tetragonal CuBiTe$_{2}$ in No. 115 by SevenNet-0 (machine-learned potential) → G$_{H}$ 4.45 GPa, isotropic Young's modulus in the Voigt–Reuss–Hill (VRH) scheme 12.87 GPa, C$_{11}$ 51.43 GPa, C$_{12}$ 28.54 GPa, C$_{13}$ 37.25 GPa, C$_{33}$ 52.40 GPa
TiSiC2 in P3m1 by PET-OMat-S+D3(BJ) (machine-learned potential) → G$_{H}$ 66.47 GPa, isotropic Young's modulus in the Voigt–Reuss–Hill (VRH) scheme 177.9 GPa, C$_{11}$ 334.2 GPa, C$_{12}$ 113.1 GPa, C$_{13}$ 96.65 GPa, C$_{33}$ 364.6 GPa
trigonal NaAgCl$_{2}$ in No. 156 by PET-OMat-S (machine-learned potential) → G$_{H}$ 8.90 GPa, isotropic Young's modulus in the Voigt–Reuss–Hill (VRH) scheme 24.41 GPa, C$_{11}$ 46.03 GPa, C$_{12}$ 25.59 GPa, C$_{13}$ 24.68 GPa, C$_{33}$ 43.75 GPa
monoclinic ZrNb$_{7}$N$_{8}$ in No. 10 by PET-OMat-S (machine-learned potential) → G$_{H}$ 97.36 GPa, isotropic Young's modulus in the Voigt–Reuss–Hill (VRH) scheme 261.4 GPa
trigonal ScCuTe$_{2}$ in No. 156 by SevenNet-l3i5 (machine-learned potential) → G$_{H}$ 17.05 GPa, isotropic Young's modulus in the Voigt–Reuss–Hill (VRH) scheme 46.54 GPa, C$_{11}$ 85.34 GPa, C$_{12}$ 48.25 GPa, C$_{13}$ 42.70 GPa, C$_{33}$ 78.98 GPa
trigonal GaAl$_{2}$As$_{2}$P in No. 156 by PET-OMAD-S (machine-learned potential) → G$_{H}$ 38.14 GPa, isotropic Young's modulus in the Voigt–Reuss–Hill (VRH) scheme 97.02 GPa, C$_{11}$ 130.3 GPa, C$_{12}$ 46.30 GPa, C$_{13}$ 36.94 GPa, C$_{33}$ 137.2 GPa
SrMg2Bi2 in P-3m1 by DFT-r2SCAN → G$_{H}$ 25.28 GPa, isotropic Young's modulus in the Voigt–Reuss–Hill (VRH) scheme 61.68 GPa, C$_{11}$ 72.75 GPa, C$_{12}$ 22.14 GPa, C$_{13}$ 19.01 GPa
tetragonal ordered AlTa$_{0.5}$Nb$_{0.5}$O$_{4}$ in No. 82 by MACE-MPA-0 (machine-learned potential) → G$_{H}$ 55.67 GPa, isotropic Young's modulus in the Voigt–Reuss–Hill (VRH) scheme 152.6 GPa, polycrystalline Poisson's ratio ν (Hill average) 0.370, isotropic aggregate V$_{P}$ 6.553 km/s, transverse sound velocity v$_{t}$ of the polycrystalline aggregate 2.974 km/s, Debye characteristic temperature from elastic data 463.0 K
monoclinic Al$_{2}$SiGeO$_{7}$ in No. 8 by MACE-MPA-0+D3(BJ) (machine-learned potential) → G$_{H}$ 78.50 GPa, isotropic Young's modulus in the Voigt–Reuss–Hill (VRH) scheme 203.8 GPa, polycrystalline Poisson's ratio ν (Hill average) 0.298, isotropic aggregate V$_{P}$ 8.478 km/s, transverse sound velocity v$_{t}$ of the polycrystalline aggregate 4.545 km/s, Debye characteristic temperature from elastic data 688.0 K
AlB3N2As2 in P3m1 by GFN1-xTB (tight binding) → G$_{H}$ 81.63 GPa, isotropic Young's modulus in the Voigt–Reuss–Hill (VRH) scheme 210.8 GPa, C$_{11}$ 269.1 GPa, C$_{12}$ 156.7 GPa, C$_{13}$ 65.65 GPa, C$_{33}$ 399.4 GPa
monoclinic ordered In$_{0.125}$Ga$_{0.875}$Se$_{0.5}$S$_{0.5}$ in No. 8 by PET-OMAD-S+D3(BJ) (machine-learned potential) → G$_{H}$ 21.95 GPa, isotropic Young's modulus in the Voigt–Reuss–Hill (VRH) scheme 55.44 GPa
monoclinic MoReC$_{2}$S$_{2}$ in No. 10 by SevenNet-l3i5 (machine-learned potential) → G$_{H}$ 72.45 GPa, isotropic Young's modulus in the Voigt–Reuss–Hill (VRH) scheme 192.9 GPa
CsTiOSe in Pmm2 by MACE-MPA-0 (machine-learned potential) (remark: doubtful: it relaxed to a cell whose proportions differ from the given one's by over 8%) → G$_{H}$ 7.77 GPa, isotropic Young's modulus in the Voigt–Reuss–Hill (VRH) scheme 21.62 GPa, polycrystalline Poisson's ratio ν (Hill average) 0.391, isotropic aggregate V$_{P}$ 3.276 km/s, transverse sound velocity v$_{t}$ of the polycrystalline aggregate 1.389 km/s, Debye characteristic temperature from elastic data 153.2 K
cubic TaNiAl$_{2}$ in No. 225 by MACE-MPA-0 (machine-learned potential) → G$_{H}$ 22.01 GPa, isotropic Young's modulus in the Voigt–Reuss–Hill (VRH) scheme 62.97 GPa, C$_{11}$ 168.4 GPa, C$_{12}$ 142.5 GPa, C$_{44}$ 31.40 GPa, polycrystalline Poisson's ratio ν (Hill average) 0.430
orthorhombic ordered Ta$_{0.75}$Nb$_{0.25}$C in No. 65 by MACE-MPA-0 (machine-learned potential) → G$_{H}$ 207.2 GPa, isotropic Young's modulus in the Voigt–Reuss–Hill (VRH) scheme 524.5 GPa
monoclinic Li$_{5}$AgCl$_{6}$ in No. 12 by PET-OMAD-S+D3(BJ) (machine-learned potential) → G$_{H}$ 22.25 GPa, isotropic Young's modulus in the Voigt–Reuss–Hill (VRH) scheme 56.90 GPa